Simulation summary

When ScNbF8 in Amm2 is calculated with GW (G0W0@PBEsol), the calculated smallest direct gap is 8.180 eV and the median energy of the optical transitions is 13.91 eV.
When infinite-layer SrCuO2 in P4/mmm (-1.5% uniaxial strain along [001]) is calculated with HISS, the volume is 12.9 Å³ per atom.
When Fe14CoPd in I4/mmm is calculated with MACE-MPA-0 (machine-learned potential), the volume is 12.1 Å³ per atom.
We ran r2SCAN meta-GGA on BaSrHf2O6 in I-42m (remark: doubtful) and found that its hole mass (harmonic mean over directions) is 1.948 m_e.